Computed values

- LiZr2RhIrCuSn2 [R3m], temperature: 600, carriers: holes, doping: 19: r²SCAN ratio of the best axis's peak power factor with holes at 600 K by AMSET to the worst axis's at that doping 1.0, peak figure of merit with holes at 600 K for an assumed lattice 2.25, holes' deformation potential 1.5 eV, electronic permittivity, as AMSET was given it 21.4